La2SrTe3 (Immm); r2SCAN+rVV10; shear modulus 26.6 GPa; Young's modulus 68.2 GPa; Poisson ratio 0.28; density 6.00 g/cm³; hydrostatic bulk modulus 52.0 GPa; universal anisotropy index 3.0